DFT results

| compound | symmetry | system | functional | remark | highest phonon wavenumber at q = 0 (without LO–TO splitting) [cm-1] |
|---|---|---|---|---|---|
| Sr2H2ClBr | P4mm | shear strain of +4.5% between the [110] and [001] directions | GGA-PBEsol | without LO-TO splitting | 944 |